Q: What does r2SCAN ΔSCF give for a vacancy–vacancy defect pair (VIn–VP) in zincblende InP (charge 0, atom: P with 3 In at 2.52 to 2.54 Å, 2.2 Å from the defect) (remark: such values missed their lab check, which had only other elements; one k-point can split like atoms by about 0.3 eV)?
A: The P 2p core-electron binding energy shift (ΔCEBE) relative to the pristine lattice is -0.63 eV, the initial-state component of the phosphorus 2p XPS chemical shift, referenced to the defect-free host is -0.61 eV and the core-hole screening component of the phosphorus 2p XPS chemical shift vs. the defect-free crystal is -0.02 eV.